Sc11Ir4 in Fm-3m | r²SCAN | W_adh with Cu(111) (DFT, r²SCAN): 2.56 J/m^2
Sc3Ni2Si3 in Cmcm | r²SCAN | W_adh with Cu(111) (DFT, r²SCAN): 2.10 J/m^2 | r²SCAN-calculated excess energy per unit area of the interface with Cu(111): 0.78 J/m^2 | wetting ratio Wad/2γ with Cu(111) (r²SCAN): 0.668
Mg2Ir5GaB2 in P4/mbm | r²SCAN | W_adh with Cu(111) (DFT, r²SCAN): 3.01 J/m^2 | wetting ratio Wad/2γ with Cu(111) (r²SCAN): 0.959
Hf2BN in Cmcm | r²SCAN | W_adh with Cu(111) (DFT, r²SCAN): 2.91 J/m^2
CaNi2P2 in I4/mmm, partner: Cu(111), face: (1 1 0) | r²SCAN | W_adh with Cu(111) (DFT, r²SCAN): 2.51 J/m^2